hafnium mononitride (Fm-3m, No. 225), added Co atom, occupying a N site after displacing its N atom | DFT (r2SCAN) | Bader charge on Co: -1.51 e | magnetic moment on the Co atom: 0 μ_B | relaxation volume: 20.6 Å3 | nearest Co–N separation: 1.80 Å | nearest Co–Hf separation: 2.29 Å
TiSi2 (Cmcm), Co migration by the vacancy mechanism, on Si's site, paired with a vacancy of Si, axes a < c < b | DFT (r2SCAN) | net Bader charge of the Co atom in the transition state: -0.10 e | magnetic moment of Co at the transition state: 1.64 μ_B | defect relaxation volume in the saddle-point configuration: -6.5 Å3 | minimum Co-Si distance at the transition state: 2.47 Å | minimum Co-Ti distance at the transition state: 2.55 Å
Co atom inserted into amorphous Al2SiO5, charge state +1, averaged over the lowest-energy site in each cell | DFT (r2SCAN) (remark: a learned potential made the glass) | Bader charge on the Co atom: 0.81 e | total spin magnetic moment: 2 μ_B
clean Co(0001) surface, surface Co atom (bonded to 9 Co, and to F of the adsorbate; 0.2 Å above the adsorbate-free surface's top heavy atom; one of 2 alike) beside intact adsorbed HfF4, θ = 1.19 nm⁻² | r²SCAN on r²SCAN+rVV10 geometries | Bader atomic charge q(Co) in the electronic ground state: 0.19 e | QTAIM charge of Co in the presence of the core hole, including the hole's charge: 0.07 e | m_spin at the Co site (ground state): 1.91 μ_B | on-site spin magnetic moment μs of Co (XPS final state, with core hole): 0.58 μ_B